DFT results

| formula | symmetry | system | method | remark | result |
|---|---|---|---|---|---|
| AlCoRu | F-43m | neutral aluminum-on-ruthenium antisite defect, 24-atom simulation cell, with respect to the elemental phases | HSE06 | doubtful: it includes the strain energy of another functional's geometry | E_f 0.9 eV |
| AuCuGa2La | P4/nmm | - | optB88-vdW | - | DOS within ~0.2 eV of EF 0.608 states/eV per atom |
| Rh3CuAl4 | Pmmm | Li substituting for Cu, 1 in 4 | optPBE-vdW | doubtful: it includes the strain energy of another functional's geometry | substitution energy -0.2 eV |
| MgO | Fm-3m | - | HSE06 | - | median photon energy of the optical transitions 13.55 eV |